Simulation summary

At the r²SCAN level, a (11-20)-oriented slab of YbHg<sub>2</sub> intermetallic (about 10 Å thick, with Au for the outermost Hg) (remark: doubtful) shows an electronic DOS in a window of about ±0.2 eV centered on the Fermi energy of 0.408 states/eV per atom.
According to MS0, an indium atom occupying a germanium lattice site in GeO<sub>2</sub> (Pnma) (1 in 8) has a total spin magnetic moment of the cell of 1 Bohr magnetons and a maximum spin magnetic moment on a single atom of 0.375 Bohr magnetons.
At the PBEsol level, a (101)-oriented slab of LaYAu<sub>4</sub> intermetallic (about 10 Å thick) (remark: doubtful) shows an electronic DOS in a window of about ±0.2 eV centered on the Fermi energy of 0.490 states/eV per atom.
According to PBEsol, lanthanum titanium boride (LaTi<sub>2</sub>B<sub>2</sub>) (Fmmm) has a cell volume per atom of 16 Å³/atom.
According to r²SCAN+D3(BJ), a neutral antimony vacancy (next to 4 In) in GaIn<sub>7</sub>As<sub>6</sub>Sb<sub>2</sub> (Pm) (32-atom cell, from the pure elements) has an E<sub>f</sub> of 2.4 eV.
At the HSE06 level, a (100)-oriented surface of titanium hafnium niobium oxide (TiHf<sub>2</sub>NbO<sub>8</sub>) (Cmmm) (10.1 Å film) shows an ionization potential of 5.2 eV.
According to r²SCAN, C substituting for N (next to 1 Al, 1 In and 4 Sc) in Sc5In2AlN8 (C222) (1 in 16) has a lattice parameter along the a axis of 6.385 angstrom, a length of lattice vector b of 8.959 angstrom, a cell parameter along the c axis of 6.397 angstrom, a mean dopant–neighbour distance over the 6 closest atoms of 2.257 angstrom and a relative change in volume per atom of 0.689 %.
At the HSE06 level, an arsenic atom occupying a nitrogen lattice site (site 2 of 5) in aluminum nitride (AlN) (R3m) (1 in 35) shows a theoretical largest spacing between adjacent energy levels near the Fermi level of 4.019 eV and a theoretical E<sub>LUMO</sub> − E<sub>HOMO</sub> of 4.019 eV. In experiments on undoped AlN (2H, P63mc), the band gap is 6.2 eV (direct).
At the PBEsol level, cesium thallium selenide (CsTlSe<sub>2</sub>) (I4/mcm) shows a Debye temperature derived from elastic moduli of 131.2 K.
According to HISS, a (11-20)-oriented surface of Cd<sub>3</sub>Mg<sub>2</sub>SSe<sub>4</sub> (R3m) (4.2 Å film) has a theoretical minimum direct band gap of 3.644 eV.
At the r²SCAN level, an iodine atom occupying a selenium lattice site in rubidium chromium selenide (RbCrSe<sub>2</sub>) (P-3m1) (1 in 18) shows a lattice parameter along the a axis of 3.879 angstrom, a cell parameter along the c axis of 7.859 angstrom, a mean dopant–neighbour distance over the 3 closest atoms of 2.928 angstrom and a relative change in volume per atom of 2.368 %.
According to HSE06, a (10-10)-oriented surface of scandium zinc gallium germanide (Sc<sub>3</sub>ZnGa<sub>3</sub>Ge<sub>2</sub>) (P-62m) (11.8 Å film) has a theoretical bandgap energy of 0.0 eV.